Computed values

At the DFT-PBEsol level, Ba2SrCaTe4 [I4/mmm] (remark: doubtful) shows a CBM effective mass of 0.35 mₑ.
At the rVV10 level, W3Te2S4 [P1] shows a CBM effective mass of 0.71 mₑ.
According to r2SCAN+rVV10, ordered WSe1.25Te0.75 [P3m1] has a CBM effective mass of 0.45 mₑ.
At the r2SCAN+rVV10 level, Hg2Zn3S2Se3 [R3m] shows a CBM effective mass of 0.07 mₑ.
At the r2SCAN-L level, Mg2CdZnO4 [Cm] shows a CBM effective mass of 0.26 mₑ.
At the DFT (r2SCAN) level, HfSi2GeO8 [Cmm2] shows a CBM effective mass of 0.48 mₑ.
According to DFT-PBEsol, PtSiS [Pca21] has a CBM effective mass of 0.28 mₑ.
According to DFT (r2SCAN), NaHTe [C2] (remark: doubtful) has a CBM effective mass of 0.47 mₑ.
According to LDA+U, MgZn4STe4 [I-4] has a CBM effective mass of 0.12 mₑ.
According to optB88-vdW, magnesium boron nitride [P4/mmm] (remark: doubtful: the gap is so narrow that the bands may be inverted) has a CBM effective mass of 0.24 mₑ.
According to DFT-PBEsol, NaAcPb2SeS3 [Immm] has a CBM effective mass of 0.17 mₑ.
At the rSCAN level, LiCuAl2O4 [R-3m] (SL with (m, n) = (1, 1)) shows a CBM effective mass of 0.56 mₑ.
At the optB88-vdW level, Cs2Na2CdP2 [R-3m] shows a CBM effective mass of 0.26 mₑ.
According to DFT (r2SCAN), RbRhTe2 [R-3m] (remark: doubtful: two programs disagree under PBEsol) has a CBM effective mass of 0.23 mₑ.
According to DFT-PBEsol, Lu3Se2SF3 [R32] has a CBM effective mass of 0.28 mₑ.
At the mBJ level, CsRbLi4Bi2 [Pmm2] shows a CBM effective mass of 0.23 mₑ.
According to r2SCAN+D3(BJ), FrRbK2OI2 [I4mm] has a CBM effective mass of 0.34 mₑ.
At the HSEsol level, Li2AuBr [Fm-3m] shows a CBM effective mass of 0.14 mₑ.
According to GLLB-SC, MgZn2S2Se [Imm2] has a CBM effective mass of 0.21 mₑ.
According to DFT (r2SCAN), Mg2Pb5S4Se3 [R3m] has a CBM effective mass of 0.30 mₑ.
According to DFT-PBEsol, HgN2 [C2/m] has a CBM effective mass of 0.15 mₑ.
At the DFT-PBEsol level, CsHTe [P21/m] (remark: doubtful) shows a CBM effective mass of 0.67 mₑ.
At the BLYP level, RbAuH3 [I4/mmm] shows a CBM effective mass of 0.49 mₑ.
At the hybrid DFT (HSE06) level, NaHgSbSe4 [I-4] shows a CBM effective mass of 0.34 mₑ.
According to DFT-PBEsol, Ga7P5As2 [R3m] has a CBM effective mass of 0.19 mₑ.
At the DFT (LDA) level, ZrTi2Pt3Si3 [P3m1] shows a CBM effective mass of 0.47 mₑ.
At the DFT (r2SCAN) level, BeMgCd2TeSe3 [Cm] shows a CBM effective mass of 0.17 mₑ.
At the DFT (LDA) level, Zn2Si2P2SbAs [C2] (remark: doubtful) shows a CBM effective mass of 0.23 mₑ.
According to DFT (LDA), cesium niobate [R3m] has a CBM effective mass of 1.61 mₑ.
According to MGGAC, CsAg3Se2 [P-3m1] has a CBM effective mass of 0.53 mₑ.
At the TASK level, Cd3ZnSTe3 [Amm2] shows a CBM effective mass of 0.17 mₑ.
According to DFT (LDA), Tl2SBr5Cl [I4mm] has a CBM effective mass of 0.28 mₑ.